Simulation summary

With DFT-r2SCAN, we obtain for a sheet of WSeTe (+2.4% biaxial strain in its plane) an energy relative to the unstrained cell of 15.12 meV/atom and a mean in-plane stress, positive in tension of 2.874 N/m.
With DFT-HSE06, we obtain for LiGaSe2 [R3m] (Pm order with 50% unlike pairs) (remark: doubtful: it includes the strain energy of another functional's geometry) an energy relative to the R3m order of -0.021 meV/atom.
With DFT (LDA), we obtain for CoNiPt2Si4 [Pm, monoclinic] a density of states within about 0.2 eV of the Fermi level of 0.286 states/eV per atom.
Calculations on LaO6ScY2 [P3m1, trigonal] with DFT-PBE yield a formation energy of -3.39 eV per atom.